First-principles data

crystal & space group & functional & result \\
\hline
Mo9NiSi6 & I-42m, No. 121 & r2SCAN & mass density 8.13 g/cc; signed distance to the hull of all other phases (positive above) 41 meV per atom; E_coh per atom 5.58 eV/atom; electronic DOS g(E_F) 0.52 per eV per atom \\
Sc3InS6 & R3, No. 146 & r²SCAN+rVV10 & mass density 3.45 g/cc; signed distance to the hull of all other phases (positive above) 41 meV per atom; E_coh per atom 5.19 eV/atom \\